DFT results

* Zn2CoAsO6 (C2/c): r2SCAN+U theoretical VBM–CBM gap 2.96 eV
* Mo2Zn9Ga3 (P-3m1): r2SCAN EFG tensor eigenvalue V_zz for Ga -15.7 ×10²¹ V/m², EFG asymmetry parameter η at the Ga site 0.25, magnitude of the Ga quadrupole coupling constant 65.1 MHz, highest-frequency Ga NQR line 32.9 MHz
* Hf2VCr3 (R-3m): r2SCAN density of states at the Fermi level 0.77 per eV per atom
* Ti2TaCo3 (P4/mmm): r2SCAN minimum titanium–cobalt bond distance d_min 2.59 angstrom, minimum tantalum–cobalt bond distance d_min 2.65 angstrom
* natrolite (Na2Al2Si3O10·2H2O): r2SCAN convex hull distance ΔE_hull 0.0 meV per atom, atomisation energy per atom 5.40 eV/atom, mass density 2.26 g/cm³; vs observed: density 2.238 g/cm³ (natrolite, from X-ray cell)
* Ag4Te3 (Fd-3m): r2SCAN+rVV10 unscreened Drude ħω_p 1.92 eV, ħω of the lowest plasmon 1.97 eV, photon-energy span of the clear window above the plasmon 0.48 eV, plasmonic quality factor −ε_1/ε_2 at 633 nm 0.35, α_s (opaque sample) 54 %, luminous transmittance T_lum for a 10 nm thin film 89 %
* InGaSn (I4mm): r2SCAN worst-axis ρ_0λ 11.8 ×10⁻¹⁶ Ω m²
* SrAu2GaAl (P4/nmm): r2SCAN number of electrons in occupied 3p states per Al atom 2.5, DOS-weighted average of E − E_F over occupied Al 3p states -3.05 eV